{"formula": "Li3MoO5H", "sg": "No. 2", "xc": "HSE06", "calculated least direct gap [eV]": 4.55, "calculated band gap with spin-orbit coupling [eV]": 4.52}
{"formula": "P2SeS4", "sg": "I-4", "xc": "TASK", "calculated excess of the least direct gap over the band gap in TASK [eV]": 0.01}
{"formula": "CuBa2O3", "sg": "No. 71", "xc": "r2SCAN+U, by a search for non-collinear orders", "net moment with spins free to turn [μB per formula unit]": 0.00}
{"formula": "terbium orthoferrite (TbFeO3)", "sg": "No. 161", "xc": "HSE06", "remark": "4f levels left out", "calculated least direct gap [eV]": 3.99, "calculated band gap with spin-orbit coupling [eV]": 3.94}
{"formula": "Al2InBeSiN5", "sg": "No. 1", "xc": "HSE06", "magnetic moment [μB per atom]": 0.00}
{"formula": "NiBSb2", "sg": "No. 65", "xc": "r2SCAN+rVV10", "density [g/cm³]": 6.90, "cohesive energy [eV/atom]": 4.09, "states at Fermi level [per eV per atom]": 0.445}
{"formula": "Ni2NbO5", "sg": "Cc", "xc": "r2SCAN+U", "formation energy [eV per atom]": -1.88}
{"formula": "Ca5Sb3", "sg": "No. 193", "xc": "r2SCAN+rVV10", "calculated band gap [eV]": 0.00}
{"formula": "SnPbRbCs", "sg": "No. 15", "xc": "HSE06", "calculated least direct gap [eV]": 1.19}
{"formula": "Co3Pd5", "sg": "Cmmm", "xc": "r2SCAN", "density [g/cm³]": 10.72, "cohesive energy [eV/atom]": 4.31}
{"formula": "CrCaSb", "sg": "No. 62", "xc": "r2SCAN+rVV10", "magnetic moment [μB per atom]": 0.00}
{"formula": "RuSe2", "sg": "P21/m", "xc": "r2SCAN+rVV10", "density [g/cm³]": 7.11, "cohesive energy [eV/atom]": 4.44, "experiment": "RuSe2 (Pa-3): cohesive energy = 4.59 eV per atom (heats of formation); RuSe2 (pyrite, Pa-3): density = 8.25 g/cm³"}
{"formula": "Ir2RuO6", "sg": "No. 136", "xc": "r2SCAN", "formation energy [eV per atom]": -1.04}
{"formula": "spinel ZFO", "xc": "r2SCAN+U", "magnetic moment [μB per atom]": 0.00}
{"formula": "SiNH", "sg": "No. 31", "case": "spin polarization neglected", "xc": "r2SCAN+rVV10", "density [g/cm³]": 2.19, "cohesive energy [eV/atom]": 4.74}
{"formula": "Cs9C2N2I7", "sg": "No. 147", "xc": "r2SCAN", "formation energy [eV per atom]": -1.34}
{"formula": "VZn3O5", "sg": "No. 4", "xc": "r2SCAN+U", "density [g/cm³]": 5.42, "energy above competing phases [meV/atom]": 69}
{"formula": "Cd3HgTe4", "sg": "No. 215", "xc": "a fit to the RPA's screening (on r2SCAN's bands)", "inverse range of the screening [Å⁻¹]": 1.12}
{"formula": "Mg3Be13N11", "sg": "P63/mmc", "xc": "PBEsol", "calculated band gap [eV]": 0.00}
{"formula": "Rh2Mg3H12", "sg": "No. 160", "xc": "r2SCAN", "magnetic moment [μB per atom]": 0.00}
{"formula": "Bi2S5", "sg": "No. 5", "xc": "r2SCAN", "formation energy [eV per atom]": -0.28}
{"formula": "BiFe", "sg": "No. 191", "xc": "r2SCAN+rVV10", "volume [Å³ per atom]": 21.4}
{"formula": "Ba4CuAlSb4", "sg": "I222", "xc": "HSE06 with spin-orbit coupling", "calculated band gap [eV]": 0.62}
{"formula": "BaSrCu2S3", "sg": "Pmmm", "xc": "r2SCAN", "volume [Å³ per atom]": 21.7}
{"formula": "BiRu2O5", "sg": "Pnma", "xc": "r2SCAN+rVV10", "density [g/cm³]": 8.84, "energy above competing phases [meV/atom]": 46, "cohesive energy [eV/atom]": 4.96, "states at Fermi level [per eV per atom]": 0.12}
{"formula": "K3RuNb2O6(BO3)2", "sg": "Ima2", "xc": "r2SCAN", "magnetic moment [μB per atom]": 0.00}
{"formula": "Ga2CuNi3Ta2", "sg": "No. 224", "xc": "r2SCAN", "shear modulus [GPa]": 47, "Young's modulus [GPa]": 132}
{"formula": "PrH3", "sg": "C2/m", "xc": "r2SCAN", "remark": "4f levels left out", "calculated band gap [eV]": 1.39}
{"formula": "CoScO3", "sg": "Pnma", "xc": "r2SCAN", "volume [Å³ per atom]": 9.2}
{"formula": "PdCoGe2", "sg": "No. 11", "xc": "r2SCAN", "volume [Å³ per atom]": 14.5}
{"formula": "MnIr2Ga4", "sg": "R-3m", "xc": "r2SCAN", "shear modulus [GPa]": 57, "Young's modulus [GPa]": 153}
{"formula": "ZnFeAuSe3", "sg": "P4/nmm", "xc": "r2SCAN+rVV10", "magnetic moment [μB per atom]": 0.00}